| Crystal | Space group | System | Method | Remark | Result |
|---|---|---|---|---|---|
| ordered AgSn$_{0.5}$Ge$_{0.5}$Te$_{2}$ | Fmm2 | - | r2SCAN+SOC | - | DOS within ~0.4 eV of E$_{F}$ 0.157 states/eV per atom |
| MgNiN | P4/mmm | (110) surface, 6.6 Å film | PBEsol+DMFT | - | computed bandgap 0.0 eV |
| MgV$_{2}$O$_{6}$ (magnesium metavanadate) | C2/m | neutral O interstitial, 27-atom supercell | HSE06 | - | computed largest gap near E$_{F}$ 3.666 eV; computed HOMO-LUMO energy gap ΔE$_{HL}$ 3.666 eV |
| ordered MoVS$_{0.5}$Te$_{3.5}$ | P3m1 | Al-on-vanadium substitution (6-fold site), 1-in-6 replacement | SevenNet-l3i5 (machine-learned potential) | doubtful: it includes the strain energy of another functional's geometry | substitutional energy 1.0 eV |
| Ti$_{3}$C$_{2}$Si | P6$_{3}$/mmc | La-on-Ti substitution (6-fold site), 16.7% La doping | r2SCAN | - | a-axis lattice constant 3.145 angstrom; c lattice constant 18.81 angstrom; mean distance between the dopant and its 6 nearest neighbours 2.698 angstrom; change in average atomic volume 11.84 % |
| Hf$_{3}$Al$_{2}$Sr$_{3}$O$_{12}$ | R3 | neutral Hf-on-Al antisite defect (site 2 of 2), 40-atom cell, μ$_{i}$ = μ$_{i}$(pure element) | HSE06 | doubtful: it includes the strain energy of another functional's geometry | ΔE$_{f}$ 0.9 eV |
| ZrS (zirconium monosulfide) | P4/nmm | W-on-Zr substitution, 1-in-16 replacement | HSE06 | doubtful: it includes the strain energy of another functional's geometry | substitutional energy 3.4 eV |
| rock salt magnesium selenide | - | Nb-on-Mg substitution, 1-in-16 replacement | WC | - | net magnetic moment of the simulation cell (spin only) 3 Bohr magnetons; largest local spin magnetic moment μ$_{spin}$ 1.792 Bohr magnetons |